Computed values

rev-vdW-DF2 predicts that the transition state for diffusion of N into the Al/Ni-terminated NiAl(110) surface (the most weakly bound atom of an adsorbed layer of 10.0 N atoms/nm² (7 per cell), with the others left on the surface, between its most stable site on the surface and that up to 2.15 Å deep) (remark: the layer reconstructs the surface, and other reconstructions may be lower) has a N height above the topmost atoms of the clean surface of -0.96 Å, a minimum N–Ni interatomic distance of 1.85 Å, a minimum N–Al interatomic distance of 1.88 Å, a minimum separation between this N and the remaining N adatoms of 2.66 Å and a Bader net atomic charge Q(N) of -1.72 e.
rev-vdW-DF2 predicts that the N penetration TS at CoSi(100) (Co/Si-terminated) (the most weakly bound atom of an adsorbed layer of 5.1 N atoms/nm² (4 per cell), with the others left on the surface, between its most stable site on the surface and that up to 2.15 Å deep) (remark: the saddle leads to a state with a displaced host atom) has a N height above the topmost atoms of the clean surface of 0.34 Å, a minimum N–Si interatomic distance of 1.72 Å, a minimum N–Co interatomic distance of 1.99 Å, a minimum separation between this N and the remaining N adatoms of 2.65 Å and a Bader net atomic charge Q(N) of -1.76 e.